Task: estimate the HSE06 result for Na3Li3ZnF8 (sodium lithium zinc fluoride) (space group R-3m).
Answer: computed minimum direct energy gap 7.91 eV and computed E_gap with SO coupling 7.90 eV

Task: estimate the HSE06 result for Rb2MgGeBr6 (space group Fm-3m).
Answer: computed minimum direct energy gap 3.58 eV and computed E_gap with SO coupling 3.09 eV

Q: What does r2SCAN give for C2 K1 Lu1 O6 (space group C2/c)?
A: The computed minimum direct energy gap is 5.11 eV.

Task: estimate the r²SCAN+rVV10 result for K2Sc2ZrSe6 (space group C2/m).
Answer: computed minimum direct energy gap 1.99 eV

Q: What does r²SCAN+rVV10 give for C14H16O4 (space group P-1)?
A: The computed minimum direct energy gap is 2.63 eV.

Task: estimate the r2SCAN result for Na3PbIn3O8 (sodium lead indium oxide) (space group R-3m).
Answer: computed minimum direct energy gap 2.17 eV and computed E_gap with SO coupling 2.15 eV

Q: What does HSE06 give for C15H14BrN (space group Cc)?
A: The computed minimum direct energy gap is 3.44 eV and the computed E_gap with SO coupling is 3.40 eV.

Task: estimate the HSE06 result for C5H5ClN2 (space group P2_1/c).
Answer: computed minimum direct energy gap 3.97 eV and computed E_gap with SO coupling 3.95 eV

Q: What does HSE06 give for H1 O8 P2 Rb1 Zn2 (space group P-1)?
A: The computed minimum direct energy gap is 6.00 eV and the computed E_gap with SO coupling is 5.96 eV.

Experimentally, GaN (2H, P63mc) has a band gap of 3.39 eV (direct). Experimentally, GaN (hexagonal, P63mc) has a band gap of 3.4 eV.
Q: What does HSE06 give for rock-salt GaN (space group Fm-3m)?
A: The computed minimum direct energy gap is 4.15 eV and the computed E_gap with SO coupling is 1.90 eV.

Task: estimate the r²SCAN+rVV10 result for Rb3Nd2TmTe6 (rubidium neodymium thulium telluride) (space group C2/m) (remark: 4f levels left out).
Answer: computed minimum direct energy gap 2.10 eV

Q: What does r2SCAN give for Na3PaO4 (sodium protactinium oxide) (space group Fmmm)?
A: The computed minimum direct energy gap is 3.44 eV and the computed E_gap with SO coupling is 3.18 eV.

Q: What does r²SCAN+U+rVV10 give for K2MoI4Cl2 (space group C2/m)?
A: The computed minimum direct energy gap is 0.30 eV and the computed E_gap with SO coupling is 0.15 eV.

Task: estimate the HSE06 result for SrPdNpO6 (space group P-31c).
Answer: computed minimum direct energy gap 2.97 eV

Q: What does HSE06 give for LaUMoO6 (lanthanum uranium molybdenum oxide) (space group P-31c)?
A: The computed minimum direct energy gap is 1.65 eV.

Q: What does HSE06 give for ThNpS3 (thorium neptunium sulfide) (space group Pnma)?
A: The computed minimum direct energy gap is 0.71 eV.